Simulation summary

- Ca$_{2}$Al$_{2}$Hf$_{2}$O$_{9}$ in Pbcn, no. 60, Al antisite on the Hf site (AlHf), in the growth that favours it most: r²SCAN with HSE06 band edges defect formation energy with E$_{F}$ halfway between the VBM and CBM 0.14 eV
- amorphous Co$_{50}$Ni$_{22}$Nb$_{14}$Si$_{14}$: r²SCAN (remark: a learned potential made the glass; the density missed its lab check) mean coordination by solid-angle shells 12.335, mean bond length by solid-angle shells 2.566 Å
- CrMnRhGe in F$\bar{4}$3m, no. 216: r²SCAN shear modulus 42.4 GPa, Young's modulus 116 GPa, universal anisotropy index (5G_V/G$_{R}$ + K$_{V}$/K$_{R}$ − 6) 12
- CsKAgP in P2$_{1}$/m, no. 11: r²SCAN+rVV10 shifted to the HSE06 gap calculated onset energy in excess of the band gap E$_{g}$ 0.20 eV, absorption coefficient at 589 nm from direct transitions 5.6 per μm
- Ti$_{2}$TaPt$_{5}$ in Ibam, no. 72: r²SCAN η of the EFG at Ta 0.41
- ordered Cd$_{0.5}$Zn$_{0.5}$O in Pna2$_{1}$, no. 33, H at an interstitial site (H$_{i}$), in the growth that favours it most: r²SCAN with HSE06 band edges formation energy at the VBM for charge state 0 0.55 eV
- FeRh3Al4 in P4/mmm: r²SCAN+SOC m$_{orb}$(Fe) for M ∥ c 0.029 Bohr magnetons, m$_{L}$(Fe) with spins along the a direction 0.037 Bohr magnetons
- RbBa2CeBr8 in P2/m: r²SCAN+U shifted to the HSE06 gap n (λ = 589 nm, E at 15° to c) 1.60, refractive index n at 14° from [100] (λ = 589 nm) 1.62, refractive index along the b axis at 589 nm 1.64
- Cs$_{3}$Ag$_{2}$ScF$_{9}$ in P$\bar{3}$m1, no. 164: HSE maximum absolute local magnetic moment on Ag (atomic-sphere integration) 0.33 Bohr magnetons, maximum absolute local magnetic moment on F (atomic-sphere integration) 0.20 Bohr magnetons
- CeZn$_{5}$ in P6/mmm, no. 191: r²SCAN hyperbolic bandwidth 0.00 eV
- Ni$_{2}$IrCu$_{2}$Zn$_{2}$ in C2/m, no. 12: r²SCAN magnitude of C$_{Q}$(Ir) 185 MHz, highest Ir NQR frequency 92.8 MHz
- RbBO$_{2}$ in R$\bar{3}$c, no. 167, at 300 K: r²SCAN frequency below which phonons contribute 50% of κ$_{L}$ 42 cm-1, frequency below which phonons contribute 90% of κ$_{L}$ 110 cm-1
- Sr$_{2}$FeO$_{3}$ in Immm, no. 71: r²SCAN T$_{N}$ 147 K, molecular-field ordering temperature 423 K, paramagnetic Curie temperature θ$_{p}$ -371 K, magnon bandwidth W 58 meV, maximum magnon velocity 30 km s⁻¹ [experiment: Sr2FeO3 (phase not stated): Néel temperature = 179 K]
- La2ZnNiO6 in C2/m: r²SCAN+U polaron effective mass m$_{p}$* (holes) 1.9 m_e
- Zr$_{2}$VPd$_{9}$ in P4/mmm, no. 123: r²SCAN+SOC m$_{orb}$(V) for M ∥ c -0.013 Bohr magnetons, m$_{L}$(V) with spins along the a direction -0.016 Bohr magnetons
- zinc-blende Ge$_{0.5}$Si$_{0.5}$ in F$\bar{4}$3m, no. 216, Cr on the Ge site (CrGe): HSE ZPL for capture of a valence-band hole (initial charge state -1) 0.59 eV, Franck-Condon shift d$_{FC}$ for capture of a hole by a center of charge -1 0.20 eV, average phonon energy for hole capture in charge state -1 28 meV, free-to-bound emission peak (radiative hole capture, initial q = -1) 0.38 eV, PL FWHM (300 K, hole capture, initial charge -1) 0.25 eV
- Bi$_{2}$Se$_{3}$/InSe vdW heterojunction: r²SCAN+rVV10 with HSE06 band edges electron barrier from InSe into Bi$_{2}$Se$_{3}$ -1.424 eV
- Na$_{5}$Dy$_{4}$Si$_{4}$O$_{16}$F in I$\bar{4}$, no. 82, at 300 K: r²SCAN heat-capacity-weighted anharmonic phonon linewidth as a percentage of frequency 3.1
- BaIn$_{2}$O$_{4}$ in P2$_{1}$/m, no. 11, Ba antisite on the In site (BaIn), site 2e at 0.35 0.25 0.87, in the growth that favours it most: r²SCAN with HSE06 band edges defect formation energy with E$_{F}$ halfway between the VBM and CBM 1.80 eV
- monoclinic Ga$_{2}$O$_{3}$, vacancy-vacancy pair (VO–VO): HSE (remark: v_O–v_O(+4) is lower with its parts further apart) binding energy for Fermi level at the host's own trapped hole's level (isolated defects minus complex) -1.08 eV
- Sr$_{2}$IrO$_{3}$ in Immm, no. 71: r²SCAN V$_{zz}$(Ir) -7.64 ×10²¹ V/m², η of the EFG at Ir 0.06
- Sr$_{2}$Cu$_{3}$AuAs$_{4}$ in P$\bar{4}$m2, no. 115: r²SCAN magnitude of C$_{Q}$(Au) 8.89 MHz, highest Au NQR frequency 4.45 MHz
- TiGeTe$_{6}$ in C2/m, no. 12: HSE06+SOC Seebeck coefficient S of the undoped material at 600 K along the axis of second-highest conductivity -78 uV/K, Seebeck coefficient S of the undoped material at 900 K along the axis of second-highest conductivity -23 uV/K
- V$_{2}$O$_{5}$ in Cc, no. 9, F on the O site (F$_{O}$), site 4a at 0.39 0.24 0.61, in the growth that favours it most: r²SCAN with HSE06 band edges (remark: further charges may be stable) defect formation energy with E$_{F}$ halfway between the VBM and CBM -0.72 eV
- schafarzikite-type ZnSb$_{2}$O$_{4}$, F on the O site (FO), site 8h at 0.14 0.4 0: r²SCAN with HSE06 band edges (0/-) acceptor level below the conduction band 0.27 eV
- HfMnRh6 in P4/mmm: r²SCAN+SOC magnetocrystalline anisotropy coefficient -0.41 MJ/m³, magnetic anisotropy energy (MAE) -0.29 meV per magnetic atom
- Li$_{2}$CeBiSe$_{4}$ in P2/m, no. 10: r²SCAN atomisation energy per atom 3.81 eV atom⁻¹, density 5.66 g cm⁻³
- C6H8O4Zn in P-1, holes: HSE06+SOC (remark: The holes are so heavy that they may hop rather than move in bands, which the calculation assumes) 900 K Seebeck coefficient when doped to 1e+18 carriers per cubic centimeter 779 uV/K, 900 K Seebeck coefficient when doped to 1e+19 carriers per cubic centimeter 580 uV/K, 900 K Seebeck coefficient when doped to 1e+20 carriers per cubic centimeter 382 uV/K, 900 K Seebeck coefficient when doped to 1e+21 carriers per cubic centimeter 188 uV/K
- Y$_{3}$Ir$_{2}$PtIn$_{3}$ in P$\bar{6}$2m, no. 189: r²SCAN V$_{zz}$(Pt) 10.4 ×10²¹ V/m², η of the EFG at Pt 0.00
- ZnInGaO$_{4}$ in R3m, no. 160, Sn on the Ga site (SnGa), in the growth that favours it most: r²SCAN with HSE06 band edges (remark: further charges may be stable) defect formation energy with E$_{F}$ halfway between the VBM and CBM -0.69 eV
- Cs$_{2}$HgAlBr$_{5}$ in I4mm, no. 107: r²SCAN+rVV10 magnitude of C$_{Q}$(Hg) 13.2 MHz, highest Hg NQR frequency 6.60 MHz
- Ca$_{2}$SnO$_{2}$S$_{2}$ in C2/m, no. 12, holes in the valence band: HSE06+SOC peak relaxation-time-normalized power factor at 300 K 18 ×10¹⁰ W/(m K² s), peak relaxation-time-normalized power factor at 600 K 45 ×10¹⁰ W/(m K² s), peak relaxation-time-normalized power factor at 900 K 61 ×10¹⁰ W/(m K² s)